Compound & Case & Functional & Remark & Result \\
\hline
H/Si(110) at a coverage of one H on every top-layer Si atom & etch step (*Si)(*SiH)SiF2 + H2O(g) → (*SiH)SiF2(OH) + *SiH (H2O breaking the Si-Si back bond; once the site has reacted with 1 HF), 1.25 nm² slab model & RPBE//r2SCAN+rVV10 & not checked against measurements & adsorption energy of the pre-reaction complex (negative if exothermic) 0.01 eV; product energy relative to the separated reactants -1.37 eV \\
beryllium–cadmium neutral-atom pair in isolation & zero of energy at infinitely separated atoms, lowest electronic state obtained & scalar-relativistic Hartree-Fock & not checked against measurements & interatomic potential energy U(r) at r = 2.6 Å 0.263 eV \\